LDA on r²SCAN+rVV10 geometries gives a short-circuited Cr(110)/ZrO₂(001)/Cr(110) capacitor with a polar Pca2_1 film (8 cation planes thick, bcc Cr strained to fit the film, abrupt single-domain model, polarization counted from cubic fluorite) (remark: the same calculation in r2SCAN+rVV10 missed its lab check; includes any change in the interface's bonding) an electron barrier with polarization pointing away from the electrode minus that with it pointing toward the electrode of 0.15 eV.
PBEsol on r²SCAN+rVV10 geometries gives a shorted capacitor of wurtzite Al0.67Sc0.33N (0001) between Mo(110) electrodes (8 cation planes thick, ordered alloy with zigzag chains of the rarer cation, bcc Mo strained to fit the film, abrupt single-domain model, with Hf in place of all the outermost cations at its top interface, at the bottom electrode) (remark: the same calculation in r2SCAN+rVV10 missed its lab check; includes any change in the interface's bonding) an electron barrier with polarization pointing away from the electrode minus that with it pointing toward the electrode of -0.51 eV.
r²SCAN+rVV10 predicts that a polar orthorhombic Hf₀.₅Zr₀.₅O₂(111) thin film (space group Pca2_1) with iridium (111) top and bottom electrodes shorted together (6 cation planes thick, ordered alloy, fcc Ir strained to fit the film, abrupt single-domain model, polarization counted from cubic fluorite, with 1/2 O removed and 1/2 F added for each outermost cation at its top interface, at the bottom electrode) (remark: this method missed its lab check; includes any change in the interface's bonding) has an electron barrier with polarization pointing away from the electrode minus that with it pointing toward the electrode of -0.18 eV and an eff. screening length of -0.022 Å.
PBEsol with a finer k-mesh on r²SCAN+rVV10 geometries predicts that a short-circuited Mo(110)/HfO₂(001)/Mo(110) capacitor with a polar Pca2_1 film (8 cation planes thick, bcc Mo strained to fit the film, abrupt single-domain model, polarization counted from cubic fluorite, with 1/2 O added for each outermost cation at its top interface, at the bottom electrode) (remark: the same calculation in r2SCAN+rVV10 missed its lab check; includes any change in the interface's bonding) has an electron barrier with polarization pointing away from the electrode minus that with it pointing toward the electrode of -0.55 eV.
RPBE on r²SCAN+rVV10 geometries predicts that a wurtzite-phase Al₀.₈₆Sc₀.₁₄N (0001) layer between two grounded N-terminated NbN (111) contacts (8 cation planes thick, ordered alloy with zigzag chains of the rarer cation, rock-salt NbN strained to fit the film, single domain) (remark: the same calculation in r2SCAN+rVV10 missed its lab check; an electrode reconstructed; an interface reacted; includes any change in the interface's bonding) has an electron barrier with polarization pointing away from the electrode minus that with it pointing toward the electrode of 0.56 eV.
RPBE on r²SCAN+rVV10 geometries predicts that a Pca2_1 Hf₀.₅Zr₀.₅O₂(001) ferroelectric capacitor with Si-terminated WSi₂(001) electrodes under short-circuit boundary conditions (8 cation planes thick, ordered alloy, tetragonal WSi2 strained to fit the film, abrupt single-domain model, polarization counted from cubic fluorite) (remark: the same calculation in r2SCAN+rVV10 missed its lab check; includes any change in the interface's bonding) has an electron barrier with polarization pointing away from the electrode minus that with it pointing toward the electrode of -0.88 eV.
r²SCAN+rVV10 predicts that a wurtzite Al₀.₆₇Sc₀.₃₃N(0001) capacitor with short-circuited Pd(001) electrodes (8 cation planes thick, ordered alloy with zigzag chains of the rarer cation, fcc Pd strained to fit the film, abrupt single-domain model) (remark: this method missed its lab check; the electrode is strained by up to 6.7%; an electrode reconstructed; includes any change in the interface's bonding) has an electron barrier with polarization pointing away from the electrode minus that with it pointing toward the electrode of 0.55 eV and an eff. screening length of 0.024 Å.
LDA on r²SCAN+rVV10 geometries predicts that a shorted capacitor of wurtzite Ga0.67Sc0.33N (0001) between Re(0001) electrodes (8 cation planes thick, ordered alloy with zigzag chains of the rarer cation, hcp Re strained to fit the film, single domain) (remark: the same calculation in r2SCAN+rVV10 missed its lab check; an interface reacted; includes any change in the interface's bonding) has an electron barrier with polarization pointing away from the electrode minus that with it pointing toward the electrode of -0.11 eV.
RPBE on r²SCAN+rVV10 geometries gives a shorted capacitor of polar (Pca21) Hf0.5Zr0.5O2 (001) between N-ended HfN(111) electrodes (8 cation planes thick, ordered alloy, rock-salt HfN strained to fit the film, abrupt single-domain model, polarization counted from cubic fluorite) (remark: the same calculation in r2SCAN+rVV10 missed its lab check; the electrode is strained by up to 5.3%; an electrode reconstructed; sensitive to spin; includes any change in the interface's bonding) an electron barrier with polarization pointing away from the electrode minus that with it pointing toward the electrode of 0.63 eV.
TASK on r²SCAN+rVV10 geometries predicts that a ferroelectric Pca2_1 Hf₀.₅Zr₀.₅O₂(001) film sandwiched between Ti-terminated TiN(111) electrodes under short-circuit conditions (8 cation planes thick, ordered alloy, rock-salt TiN strained to fit the film, abrupt single-domain model, polarization counted from cubic fluorite, with Mo in place of the metal of the electrode's first plane at its top interface, at the top electrode) (remark: the same calculation in r2SCAN+rVV10 missed its lab check; includes any change in the interface's bonding) has an electron barrier with polarization pointing away from the electrode minus that with it pointing toward the electrode of -0.64 eV.